First-principles data

optB88-vdW//rev-vdW-DF2 run on dissociation of SiF4* into SiF3* and F* on the Si-terminated (112) surface of tetragonal WSi2 precovered with 14.5 Si/nm², slab cell with a surface area of 1.24 nm² (remark: not checked against measurements; an adsorbed state may be short-lived; the surface itself rearranges; the search may have missed a lower arrangement of the layer) finished: reaction energy (each species adsorbed separately) = -1.17 eV
rev-vdW-DF2 run on dissociation of adsorbed CH3CH2OH into adsorbed CH3CHOH and H on Ir(111) with 1.9 preadsorbed Cp ligands per nm², slab cell with a surface area of 1.61 nm² (remark: not checked against measurements; the layer has a lower arrangement that the search missed) finished: reaction energy (each species adsorbed separately) = -0.22 eV
HSE06-D3(BJ)//r²SCAN+rVV10 run on HfO2(-111) (monoclinic phase, bare surface), ligand transfer O* + GeF4 → O-GeF3* + F*, which hands F to a top Hf atom (originally bonded to 6 O), 1.31 nm² slab cell (remark: not checked against measurements; the ligand ends on another atom) finished: reaction energy (from the separated reactants to the product, at the best site found) = -3.07 eV
optB88-vdW//rev-vdW-DF2 run on the reaction C2H2* → 2 CH* on Al-terminated NiAl(100) (remark: not checked against measurements) finished: reaction energy (each species adsorbed separately) = -0.15 eV
r²SCAN+rVV10//rev-vdW-DF2 run on the reaction AlH(CH3)2* → AlH(CH3)* + CH3* on Al/Ir-terminated IrAl(110) precovered with 9.8 F per nm², 1.02 nm² cell (remark: this method puts whole depositions too far uphill; the surface itself rearranges; the layer rearranges into a higher form than its reference, and a lower one may exist; an adsorbed state may be short-lived; it may split as it lands; the layer has a lower arrangement that the search missed; the search may have missed a lower arrangement of the layer; may include a further rebuilding of the surface) finished: reaction energy (each species adsorbed separately) = -0.53 eV
RPBE//rev-vdW-DF2 run on the reaction SiH2I2* → SiHI2* + H* on Si-terminated tetragonal MoSi2(112) precovered with 1.8 C6H6 per nm², 1.65 nm² cell (remark: not checked against measurements; an adsorbed state may be short-lived) finished: reaction energy (each species adsorbed separately) = -0.78 eV
r²SCAN+rVV10 run on W(110), with half a layer of O in threefold hollows (2×1), etch step *W + *OH + HCl(g) → *W-Cl + H2O(g) (HCl turning OH into H2O; once the site has reacted with 1 HCl), 1.13 nm² cell (remark: not checked against measurements; other bonds change too) finished: reaction energy (from the separated reactants to the separated products, at the best site found) = -0.46 eV
r²SCAN+rVV10 run on clean Si0.75Ge0.25(001)-(2×1) surface, pseudomorphically strained to Si (−1.0% strain), reaction Bi (adatom) + Si (top layer) → Bi (top layer) + Si (adatom) (an adatom's exchange into the top layer), in-plane supercell area 2.36 nm² (remark: not checked against measurements; one random arrangement of the alloy) finished: reaction energy = -0.07 eV, reaction energy (to the product, at the best site found) = -0.24 eV
rev-vdW-DF2//r²SCAN+rVV10 run on Ge(111), with one H on each top Ge atom, etch step (*Ge)GeF3 → *GeF + GeF2(g) (GeF2 leaving; once the site has reacted with 2 HF), 1.25 nm² cell (remark: r2SCAN+rVV10 missed its lab check on desorption; may include the relief of strain in an etched pit) finished: reaction energy (to the separated products) = 0.73 eV
r²SCAN+rVV10 run on Si0.5Ge0.5(100)-(2×1), with one Cl on each dimer atom, etch step (*Ge)2(*SiCl)GeCl + Cl(g) → Ge-Cl-Si, with the radical bridging the two atoms whose bond has parted (Cl• breaking the Ge-Si dimer bond, from the Ge side), at a site where one Ge atom starts bonded to Cl at 2.16, Ge at 2.44, Ge at 2.45, Si at 2.47 Å, 1.22 nm² cell (remark: not checked against measurements; its electronic state is in doubt; one random arrangement of the alloy; other bonds change too; without the halogen atom's spin-orbit coupling) finished: reaction energy (from the separated reactants to the product) = -1.53 eV
r²SCAN on r²SCAN+rVV10 geometries run on ZnSnO3 (amorphous), reaction Sn-O + H2O → Sn-OH + H-O of one molecule with one Sn-O bond, for one 2.02 Å bond chosen for a low-energy transition state, attacked Sn bonded to 5 O, leaving O bonded to 1 Zn and 2 Sn at 117° and 141° to that bond (remark: the same calculation in r2SCAN+rVV10 missed its lab check on reaction energies; a learned potential made the glass; other bonds change too; the search is unsure in glasses with a metal; the energy may include a settling of the glass) finished: reaction energy (from the free gas and the empty glass, negative if favourable) = 0.22 eV
r²SCAN+rVV10//rev-vdW-DF2 run on adsorbed CNH2 → adsorbed CNH + adsorbed H on θ-CuAl2(101) with Al/Cu termination (remark: not checked against measurements) finished: reaction energy (each species adsorbed separately) = -0.17 eV